CuBiO₂ [Immm] was studied in PBEsol, where its calculated band-gap energy equals 0.58 eV.

Within optB88-vdW, GeSiC₂ [P6̄m2] (at 6 GPa) is found to have a calculated band-gap energy of 1.02 eV.

Experiment gives RbBr (Fm-3m) a band gap of 7.7 eV (single crystal). Within PBEsol, RbBr [P63/mmc] is found to have a calculated band-gap energy of 4.11 eV.

Within PBE0@PBE, Al₂PAs [P4̄m2] is found to have a calculated band-gap energy of 2.76 eV.

CeCoO3 [R-3c] was studied in LDA (VWN), where its calculated band-gap energy equals 0.00 eV.

Within PBEsol+D3(BJ), In₄SbAs₃ [P4̄3m] is found to have a calculated band-gap energy of 0.00 eV.

As measured, Al0.5In0.5N (alloy, wurtzite, P63mc) has an optical gap of 2.56 eV (film, sputtered on sapphire, degenerate n-type 10^20-10^21 cm-3, Burstein-Moss shifted). InAlN2 [P3m1] (-1.5% uniaxial strain along [0001]) was studied in PBEsol, where its calculated band-gap energy equals 0.38 eV.

Within HSE06@PBE, LaYAl₂O₆ [I4̄2m] is found to have a calculated band-gap energy of 5.44 eV.

LaLuNi₂O₆ [Imm2] (no spin) was studied in PBEsol, where its calculated band-gap energy equals 0.00 eV.

Pb₂ZrTiO₆ [Amm2] was studied in PW91, where its calculated band-gap energy equals 2.23 eV.

Within LDA, K₂Se₃ [Cmc2₁] (-3% biaxial strain in the (010) plane, other dimensions held) is found to have a calculated band-gap energy of 0.69 eV.

GaAlB₂N₄ [Cm] (+3% uniaxial strain along [001]) was studied in TPSS, where its calculated band-gap energy equals 3.60 eV.